DFT results

SrCaNb2O6 (I-42m) was studied in MACE-MPA-0 (machine-learned potential), where its lowest optical phonon at the zone centre (negative if imaginary) equals -107.7 cm⁻¹.

Within MACE-MPA-0 (machine-learned potential), AgAsO3 (C2/m) is found to have a lowest optical phonon at the zone centre (negative if imaginary) of 55.87 cm⁻¹.

VW3N4 (Imm2) was studied in SevenNet-l3i5 (machine-learned potential), where its lowest optical phonon at the zone centre (negative if imaginary) equals 48.75 cm⁻¹.

YScSe2 (R3m) was studied in PBEsol, where its lowest optical phonon at the zone centre (negative if imaginary) equals 146.6 cm⁻¹.

Within PET-OMat-S (machine-learned potential), Pt5Zn2Al (Pbam) is found to have a lowest optical phonon at the zone centre (negative if imaginary) of 38.16 cm⁻¹.

Within PBEsol, Ti2WMoC4 (R3m) is found to have a lowest optical phonon at the zone centre (negative if imaginary) of 80.16 cm⁻¹.

Within PET-OMat-S (machine-learned potential), Zr5Ti4Ir4 (I4/m) is found to have a lowest optical phonon at the zone centre (negative if imaginary) of 52.35 cm⁻¹.

Within PET-OMat-S (machine-learned potential), FeRh5Ga4 (P4/mmm) is found to have a lowest optical phonon at the zone centre (negative if imaginary) of 55.74 cm⁻¹.

Within EAM (force field), Ti2CoPd (P4/mmm) is found to have a lowest optical phonon at the zone centre (negative if imaginary) of 117.3 cm⁻¹.

CoNiCu2 (P-6m2) was studied in PBEsol, where its lowest optical phonon at the zone centre (negative if imaginary) equals 87.21 cm⁻¹.

Within PET-OMAD-S (machine-learned potential), Ru2PtAg (R3m) is found to have a lowest optical phonon at the zone centre (negative if imaginary) of 64.72 cm⁻¹.

Within EAM (force field), Fe2Co2Al7 (C2/m) is found to have a lowest optical phonon at the zone centre (negative if imaginary) of 23.10 cm⁻¹.

Sc3Au2Cu (P4/mmm) was studied in SevenNet-0 (machine-learned potential), where its lowest optical phonon at the zone centre (negative if imaginary) equals 42.26 cm⁻¹.

Within LDA, SrAg2Te2 (I4/mmm) is found to have a lowest optical phonon at the zone centre (negative if imaginary) of 68.86 cm⁻¹.

Within PET-OMat-S (machine-learned potential), NaGeSb (P63mc) is found to have a lowest optical phonon at the zone centre (negative if imaginary) of 29.40 cm⁻¹.

Within PET-OMat-S (machine-learned potential), Y2Ni3 (Cmce) is found to have a lowest optical phonon at the zone centre (negative if imaginary) of 61.47 cm⁻¹.

Within rVV10, MgSc2Br6 (C2/m) is found to have a lowest optical phonon at the zone centre (negative if imaginary) of 55.73 cm⁻¹.

Within PBEsol, LaZn5Ga2 (Immm) is found to have a lowest optical phonon at the zone centre (negative if imaginary) of -29.69 cm⁻¹.

Within PBEsol, Sc2SbSe (Pnma) is found to have a lowest optical phonon at the zone centre (negative if imaginary) of 67.33 cm⁻¹.

Mg4TiPt5 (P4/mmm) was studied in PET-OMAD-S (machine-learned potential), where its lowest optical phonon at the zone centre (negative if imaginary) equals 43.63 cm⁻¹.

Within PET-MAD-S 1.6+D3(BJ) (machine-learned potential), HgZn2S2Se (P3m1) is found to have a lowest optical phonon at the zone centre (negative if imaginary) of 29.36 cm⁻¹.

Within PBEsol, HfZr2CN2 (I4/mmm) is found to have a lowest optical phonon at the zone centre (negative if imaginary) of 158.2 cm⁻¹.

Fe5Co4Ni (P4/m) was studied in EAM (force field), where its lowest optical phonon at the zone centre (negative if imaginary) equals 106.9 cm⁻¹.

MgNi6In5 (C2/m) was studied in SevenNet-l3i5 (machine-learned potential), where its lowest optical phonon at the zone centre (negative if imaginary) equals 30.21 cm⁻¹.

CrRu5Al4 (P4/mmm) was studied in PBEsol, where its lowest optical phonon at the zone centre (negative if imaginary) equals 87.41 cm⁻¹.

Within PET-MAD-S 1.6 (machine-learned potential), ZrWMoN2 (Cc) is found to have a lowest optical phonon at the zone centre (negative if imaginary) of 122.5 cm⁻¹.

Within PBEsol, MnFeAl2 (I-4m2) is found to have a lowest optical phonon at the zone centre (negative if imaginary) of 211.1 cm⁻¹.

Within rVV10, Cu2CrS4 (I-42m) is found to have a lowest optical phonon at the zone centre (negative if imaginary) of 90.22 cm⁻¹.

Within EAM (force field), Ti2Pd2Ag (P4/mbm) is found to have a lowest optical phonon at the zone centre (negative if imaginary) of -67.96 cm⁻¹.

Mg3IrAu2 (P4/mmm) was studied in PET-OMat-S (machine-learned potential), where its lowest optical phonon at the zone centre (negative if imaginary) equals 55.67 cm⁻¹.

Within PET-OMAD-S+D3(BJ) (machine-learned potential), BaCuAs (P213) is found to have a lowest optical phonon at the zone centre (negative if imaginary) of 57.44 cm⁻¹.

BaCuZn2 (R3m) was studied in PET-OMat-S (machine-learned potential), where its lowest optical phonon at the zone centre (negative if imaginary) equals 50.05 cm⁻¹.